GGA-PBEsol predicts that PuB2C (R-3m) (+4.5% biaxial strain in the (10-10) plane) (remark: doubtful) has an energy relative to the unstrained cell of 47.60 meV/atom.

HSE gives AlIn$_6$Sb$_7$ (R3m, No. 160) (-1.5% strain applied along the [1$\bar{1}$00] axis) a calculated band gap of 0.46 eV.

r²SCAN+D3(BJ) predicts that PtSe$_8$SnTi$_2$ (P2/m, No. 10) has a density of states within about 0.4 eV of the Fermi level of 0.259 states/eV per atom.

r²SCAN gives Cd$_4$O$_8$SiSn (P2/m, No. 10) a lattice constant a of 5.554 Å, a lattice constant b of 3.076 Å, a lattice constant c of 9.760 Å, a density of 7.218 g/cm³, a mean distance to the nearest neighbour of 2.036 Å and a β of the conventional cell of 91.95 °.

GGA-PBEsol gives Ni4Cu3 (I4/mmm) (+1.5% biaxial strain in the (001) plane, other dimensions held) a net magnetic moment of 0.25 μB/atom.

HSE06+BSE gives AlO$_2$Tl (Ima2, No. 46) a refractive index at 589 nm with excitons of 2.495.

r²SCAN gives BaSbAs (P21/m) (-1% uniaxial strain along [001]) a volume of 32.7 Å³/atom.

r²SCAN+rVV10 gives Ag$_2$As$_4$Ca$_3$Sn$_2$ (P$\bar{3}$m1, No. 164) (+1% (0001) biaxial strain, out-of-plane dimension fixed) a density of states within about 0.4 eV of the Fermi level of 0.132 states/eV per atom, an energy relative to the unstrained cell of 2.348 meV/atom and a mean in-plane stress, positive in tension of 1.538 GPa.